Simulation summary

1. tetragonal Nb2W (001) surface in No. 139, t_film = 19.4 Å: r²SCAN+SOC work function φ 3.84 eV
2. SrLa2Ag in P4mm, (110) surface, 10.6 Å film: r²SCAN+D3(BJ)-ATM+SOC electronic density of states near the Fermi level (within about 0.2 eV) 1.081 states/eV per atom
3. tetragonal ZrPbO4 in No. 88: MACE-MPA-0 (machine-learned potential) modulus of rigidity (Hill average) 41.72 GPa, VRH Young's modulus 114.2 GPa, elastic stiffness c11 271.6 GPa, elastic stiffness c12 85.13 GPa, elastic stiffness c13 87.41 GPa, elastic stiffness c33 235.7 GPa
4. trigonal PbCd2STe2 (11-20) surface in No. 156, t_film = 9.3 Å: r2SCAN meta-GGA valence band maximum below the vacuum level 5.28 eV
5. tetragonal BaPdCuSb2 (100) surface in No. 129, t_film = 7.0 Å: DFT-LDA electronic density of states near the Fermi level (within about 0.2 eV) 0.769 states/eV per atom
6. Na2TiGeO5 in P4/nmm, neutral Ge vacancy, 36-atom cell, from the pure elements: DFT (PBEsol) defect formation enthalpy ΔH_f 11.23 eV
7. rhombohedral RbTlI2 in No. 160: MACE-MPA-0 (machine-learned potential) V/N 48.8 Å³/atom
8. Zr2Ni3Sn2 in R3m, (11-20) surface, 6.5 Å film: r2SCAN meta-GGA theoretical energy band gap 0.00 eV
9. monoclinic NaHf2VF11 in No. 12, Br atom occupying a F lattice site (site 1 of 5), sublattice concentration 1/22: r2SCAN meta-GGA unit-cell parameter a 9.305 Å, cell length b 6.696 Å, c-axis length 7.956 Å, average distance from the impurity site to the 2 nearest atoms 2.702 Å, change in average atomic volume 1.101 %
10. TiGe2 (titanium digermanide), (0001)-oriented slab, ~11 Å thick: r2SCAN meta-GGA work function φ 4.06 eV
11. rhombohedral Ti5Si in No. 155, neutral N interstitial, 24-site supercell: HSE06 hybrid DFT electronic density of states near the Fermi level (within about 0.4 eV) 0.553 states/eV per atom
12. cubic CuAuSn (110) surface in No. 216, t_film = 8.6 Å: HSE06 hybrid DFT (remark: doubtful: it includes the strain energy of another functional's geometry) surface energy per unit area 0.75 J/m^2